DFT results

Crystal, Case, Functional, Remark, Result
a free-standing (010) film of 6 cation layers cut from polar orthorhombic (Pca21) Hf0.5Zr0.5O2, "polar axis c, Hf and Zr in alternate planes, with 2 NH3 taken up on each face per 27 Å² cell", r2SCAN+rVV10, not checked against measurements; sensitive to the arrangement of H; the k-mesh can miss a band edge, electron affinity measured from the bulk EC to the mean of the two surface vacuum levels -0.06 eV
Cu2O(100) with 5.6 bridging OH per nm² (a model of copper's native oxide), "reaction [C2H5O]* + Ru(tmm)(CO)3 → [C2H5O]Ru(tmm)(CO)2* + CO (Ru(tmm)(CO)3 = tricarbonyl(trimethylenemethane)ruthenium) at a full inhibitor layer of ethanol (bound by EtOH + OH* → C2H5O* + H2O; 5.6 per nm²), 1.43 nm² cell", rev-vdW-DF2//r2SCAN+rVV10, "not checked against measurements; from a constrained structure, not a true saddle", "transition-state level, with the zero of energy at the separated reactants 3.85 eV; surface reaction barrier starting from the adsorbed state 4.19 eV"
amorphous In-Ga oxide (In:Ga = 1:2), "In atom (neighbours O at 2.12, 2.12, 2.13, 2.17, 2.39 and 2.47 Å; nearest metal Ga at 3.19 Å; 4.44 Å from the defect) at an O vacancy (charge +1; the missing O was bonded to 3 Ga; nearest metals Ga at 1.6 Å, Ga at 1.9 Å, Ga at 2.2 Å, In at 3.2 Å and Ga at 3.7 Å)", r2SCAN, a learned potential made the glass; this form is never the stable one in HSE06, local s spin magnetization inside the PAW sphere 0.005 electrons; p component of the local spin magnetization in the PAW sphere 0.003 electrons; d-projected spin population within the atomic PAW sphere 0.001 electrons
second intermediate in the aqueous cleavage of the Si-O bond of Si(OSiH3)2F-OSiH3 (a cluster model of SiO2) by water, "3 further explicit waters, in pure water, associative path; at this point: adduct", ωB97M-V/SMD//B3LYP-D4, -, Si–O(leaving group) Wiberg bond index 0.52; IAO charge on the central Si atom 1.90 e; leaving O atom charge (IAO) -0.98 e